compound & symmetry & case & method & remark & result \\
\hline
Ga$_{8}$As$_{7}$Sb & P3m1, No. 156 & - & r2SCAN+D3(BJ)-ATM & - & calculated gap between the highest occupied and lowest unoccupied levels 0.119 eV \\
La$_{3}$In$_{4}$Ge & I4/mcm, No. 140 & indium-site thallium, 1 in 16 & r2SCAN & - & ΔE$_{sub}$ 0.23 eV \\
strontium iron molybdate (Sr2FeMoO6) & I4/m & (100) face, slab thickness = 11.0 Å & LDA & - & work function Φ 4.34 eV \\
VZn$_{3}$Pt$_{5}$ & Imm2, No. 44 & - & HISS & doubtful: it relaxed to a cell whose proportions differ from the given one's by over 8% & calculated band gap E$_{g}$ 0.00 eV \\